Computed values

We ran HSE06 on cubic CsAuCl₃ (r2SCAN structure) (remark: without dispersion, so weakly bound layers or chains may lie too far apart) and found that its ρ₀λ figure of merit in the constant-mean-free-path approximation is 30.7 ×10⁻¹⁶ Ω m².
When BaCuP (No. 194) (r2SCAN structure) is calculated with r2SCAN+SOC, the (ρ₀λ)_a, constant mean free path is 88.3 ×10⁻¹⁶ Ω m², the resistivity–mean free path product for transport along c, constant-λ approximation is 179 ×10⁻¹⁶ Ω m² and the constant-mean-free-path ρλ (harmonic mean over the three principal axes) is 106 ×10⁻¹⁶ Ω m².
We ran r²SCAN on CaNi₂P₂ (No. 139) (r2SCAN structure) and found that its (ρ₀λ)_a, constant mean free path is 13.7 ×10⁻¹⁶ Ω m², its resistivity–mean free path product for transport along c, constant-λ approximation is 10.1 ×10⁻¹⁶ Ω m² and its constant-mean-free-path ρλ (harmonic mean over the three principal axes) is 12.3 ×10⁻¹⁶ Ω m².
We ran LAK on LiIrB (Fddd) (r2SCAN structure, axes a < b < c) and found that its (ρ₀λ)_a, constant mean free path is 56.9 ×10⁻¹⁶ Ω m², its ρλ along the b axis at constant λ is 41.2 ×10⁻¹⁶ Ω m², its resistivity–mean free path product for transport along c, constant-λ approximation is 80.2 ×10⁻¹⁶ Ω m² and its constant-mean-free-path ρλ (harmonic mean over the three principal axes) is 55.2 ×10⁻¹⁶ Ω m².
We ran LAK on dicopper antimonide (No. 129) (remark: not checked against measurements) and found that its (ρ₀λ)_a, constant mean free path is 10.6 ×10⁻¹⁶ Ω m², its resistivity–mean free path product for transport along c, constant-λ approximation is 15.2 ×10⁻¹⁶ Ω m² and its orientation-averaged ρ₀λ figure of merit in the constant-mean-free-path approximation is 11.8 ×10⁻¹⁶ Ω m².
We ran HSE06 on Ni3Ti-type TiPd₃ (r2SCAN structure) and found that its (ρ₀λ)_a, constant mean free path is 49.3 ×10⁻¹⁶ Ω m², its resistivity–mean free path product for transport along c, constant-λ approximation is 25.7 ×10⁻¹⁶ Ω m² and its constant-mean-free-path ρλ (harmonic mean over the three principal axes) is 37.7 ×10⁻¹⁶ Ω m².
When Pd3In (Pm-3m) is calculated with TASK (remark: not checked against measurements), the ρ₀λ figure of merit in the constant-mean-free-path approximation is 10.3 ×10⁻¹⁶ Ω m².
When Ni₅Al₃ (No. 65) (r2SCAN structure, axes c < a < b) is calculated with PBEsol, the (ρ₀λ)_a, constant mean free path is 11.1 ×10⁻¹⁶ Ω m², the ρλ along the b axis at constant λ is 17.1 ×10⁻¹⁶ Ω m², the resistivity–mean free path product for transport along c, constant-λ approximation is 10.8 ×10⁻¹⁶ Ω m² and the constant-mean-free-path ρλ (harmonic mean over the three principal axes) is 12.4 ×10⁻¹⁶ Ω m².